Calculated properties

We ran r2SCAN+rVV10 on the etch step (*O)3SiF + H2O(g) + H2O(g) → (*O)2SiF(OH) + *OH + H2O(g) (H2O breaking the Si-O back bond, with a second H2O as the proton's relay) on α-cristobalite SiO$_{2}$(101) surface with 4.9 single silanols/nm² (supercell cross-section 1.63 nm²) and found that its lower bound on the transition state's imaginary frequency is 209 cm-1.

When gaseous Sr(C5Me5) (name: (pentamethylcyclopentadienyl)strontium) is calculated with binary-encounter-Bethe (BEB) theory on Hartree-Fock orbitals with an ωB97M-V threshold (remark: not checked against measurements), the total electron-impact ionization cross section at 8 eV is 3.92 Å², the total electron-impact ionization cross section at 10 eV is 6.16 Å², the total electron-impact ionization cross section at 12 eV is 7.78 Å², the total electron-impact ionization cross section at 15 eV is 10.2 Å², the total electron-impact ionization cross section at 20 eV is 15.8 Å² and the total electron-impact ionization cross section at 30 eV is 23.3 Å².

We ran r2SCAN meta-GGA on CaZn$_{2}$Al$_{2}$ (space group I4/mmm, tetragonal) (remark: not checked against measurements) and found that its share of the projected density of states at the Fermi level (Ca s orbitals) is 6 %, its share of the projected density of states at the Fermi level (Ca p orbitals) is 2 %, its share of the projected density of states at the Fermi level (Ca d orbitals) is 9 %, its share of the projected density of states at the Fermi level (Zn s orbitals) is 8 %, its share of the projected density of states at the Fermi level (Zn p orbitals) is 16 % and its share of the projected density of states at the Fermi level (Zn d orbitals) is 1 %.

When a free-standing (111) slab of polar orthorhombic (Pca21) HfO$_{2}$ with 5 cation layers (polar axis [001], H$_{2}$O-covered surfaces (1 H$_{2}$O/45 Å² each)) is calculated with PBEsol on r2SCAN+rVV10 geometries (remark: not checked against measurements; sensitive to the arrangement of H), the vacuum level at the polarization's positive face minus that at its negative face is -1.89 eV.

We ran r2SCAN+rVV10//rev-vdW-DF2 on SiH4 adsorbed on Si-terminated C54-TiSi2(111) (remark: the same calculation in rev-vdW-DF2 missed its lab check; a pose with a barely broken bond is lower; some starts fell apart, so it may be short-lived) and found that its adsorption energy (negative if bound) is -0.19 eV.

When the gas-phase dissociative electron attachment e⁻ + SnH2(OMe)2 → SnH2(OMe)⁻ + OCH3 is calculated with r2SCAN-D4//ωB97X-D3(BJ) (remark: not checked against measurements), the thermochemical threshold energy at 0 K is 0.96 eV.

We ran optB88-vdW//rev-vdW-DF2 on MoCl$_{4}$* + Si* -> MoCl$_{3}$* + SiCl* on Mo (111) (remark: this method puts whole depositions too far uphill) and found that its reaction energy (each species adsorbed separately) is -0.70 eV.

We ran HSE06 (relaxed in HSE06) on N_O in amorphous Ga-Zn oxide (Ga:Zn = 1:1) (O site, original bond lengths 1.89 Å (Ga) and 1.94, 1.97, 2.05 Å (Zn)) (remark: a learned potential made the glass; not checked against measurements, and a related check on crystals missed; one site in one model) and found that its transition level below conduction band (+1/0) is 1.42 eV, its transition level below conduction band (0/-1) is 1.66 eV, its transition level above valence band (+1/-1) is 1.41 eV, its transition level above valence band (+1/0) is 1.53 eV and its transition level above valence band (0/-1) is 1.29 eV.